According to hybrid DFT (HSE06), the (010) Hf2Y2N3 surface [No. 12] (8.4 Å thick film) (remark: doubtful: it includes the strain energy of another functional's geometry) has a surface formation energy of 1.90 J/m².